{"formula": "monoclinic Ir₂Sb₂TeS", "sg": "P2₁", "xc": "r2SCAN+rVV10", "bulk modulus K [GPa]": 139}
{"formula": "cubic Cu₃Pt₂Ta₂O₁₂", "sg": "Pn3̄", "xc": "r2SCAN+U", "bulk modulus K [GPa]": 241}
{"formula": "monoclinic Ba₂Al₈S₁₃", "sg": "Pm", "xc": "DFT-r2SCAN", "bulk modulus K [GPa]": 35}
{"formula": "Ba2MgH6", "sg": "P-3m1", "xc": "r2SCAN+rVV10", "bulk modulus K [GPa]": 42}
{"formula": "tetragonal SrBe₂N₂", "sg": "I4/mcm", "xc": "DFT-r2SCAN", "bulk modulus K [GPa]": 113}
{"formula": "Ta3C", "sg": "R-3m", "xc": "DFT-r2SCAN", "bulk modulus K [GPa]": 243}
{"formula": "Sm9Fe8Ge12O48", "sg": "C2", "xc": "DFT-r2SCAN", "bulk modulus K [GPa]": 140}
{"formula": "hexagonal Ti₃AlB₄N₂", "sg": "P6₃/mmc", "xc": "DFT-r2SCAN", "bulk modulus K [GPa]": 266}
{"formula": "HgCd2F6", "sg": "P3112", "xc": "r2SCAN+rVV10", "bulk modulus K [GPa]": 115}
{"formula": "triclinic MgHg₂Cd₈RuS₁₂", "sg": "P1", "xc": "r2SCAN+rVV10", "bulk modulus K [GPa]": 63}
{"formula": "orthorhombic BaIrTe₃", "sg": "Pnma", "xc": "DFT-r2SCAN", "bulk modulus K [GPa]": 42}
{"formula": "hexagonal NaBaSb", "sg": "P6̄2m", "xc": "DFT-r2SCAN", "bulk modulus K [GPa]": 28}